DFT results

Within PET-OMat-S+D3(BJ) (machine-learned potential), the (100) surface of MgZn2SSe2 (Imm2) (9.9 Å film) is found to have a surface energy of 0.59 J/m2.
Within PBEsol, trigonal Te(0001) (P3<sub>1</sub>21) (t<sub>film</sub> = 7.9 Å) is found to have a surface energy of 0.74 J/m2.
LaNi<sub>2</sub>Si<sub>2</sub>(100) (P4/nmm) (t<sub>film</sub> = 8.1 Å) was studied in HSE06, where its density of states within about 0.2 eV of the Fermi level equals 0.258 states/eV per atom.
Sc<sub>3</sub>CoIn<sub>2</sub> (P4/mmm) was studied in PBEsol+DMFT, where its largest lasting moment of a d shell in the paramagnet equals 0.605 μB, its largest instantaneous moment of a d shell equals 1.511 μB and its mass enhancement of the quasiparticles equals 1.405.
Sr<sub>2</sub>Fe<sub>3</sub>O<sub>3</sub>S<sub>2</sub> (Pbam) was studied in PBEsol, where its lattice constant a equals 7.164 Å, its lattice constant b equals 10.03 Å and its lattice constant c equals 3.910 Å.
Within PBEsol, a (001) film of ScTiSi (approximately 7 Å thick, indexed in the ordered unit cell, with Zr on the outermost Sc sites) is found to have a mean distance to the nearest neighbour of 2.710 Å, a height between the outermost atoms of 4.633 Å and a distance from a replaced site to the nearest atom of the rest of the film of 2.746 Å.
Within PBEsol, VRh<sub>5</sub>(010) (Cmmm) (t<sub>film</sub> = 22.5 Å) is found to have a work function of 4.86 eV.
MgZnGa (P-6m2) was studied in r²SCAN, where its lattice constant a equals 4.308 Å and its lattice constant c equals 3.250 Å.